DFT results

At the DD-PBE0 on HSE06 geometries level, C on Si's site next to N on Si's site in diamond cubic Si (Fd-3m) (charge 0, spin 1/2, about C3v symmetry, nucleus: Si with 4 Si at 2.35 to 2.40 Å, 3.74 Å from the atom with the most spin, mean of 6 alike) (remark: sensitive to the k-mesh; the isotropic part lacks core polarization) shows an isotropic hyperfine interaction with the ²⁹Si nucleus of -7.08 MHz and an A_dip(²⁹Si) (A∥ = A_iso + 2A_dip) of -1.63 MHz.
At the DFT-HSE06 level, interstitial Co in 4H-SiC (P63mc) (4H polytype, charge +1, spin 1, about C3v symmetry, nucleus: Si with 4 C at 1.86 to 1.93 Å and 1 Co at 2.52 Å, 2.52 Å from the atom with the most spin, mean of 3 alike) (remark: the isotropic part lacks core polarization) shows an isotropic hyperfine interaction with the ²⁹Si nucleus of -6.90 MHz and an A_dip(²⁹Si) (A∥ = A_iso + 2A_dip) of -0.86 MHz.
According to DD-PBE0 on HSE06 geometries, the point defect B_{i} in alpha-quartz SiO2 (charge +2, spin 1/2, about C1 symmetry, nucleus: Si with 4 O at 1.56 to 1.71 Å and 1 B at 2.33 Å, 2.33 Å from the atom with the most spin) (remark: this charge is never the stable one; the isotropic part lacks core polarization) has an isotropic hyperfine interaction with the ²⁹Si nucleus of -7.29 MHz and an A_dip(²⁹Si) (A∥ = A_iso + 2A_dip) of -0.57 MHz.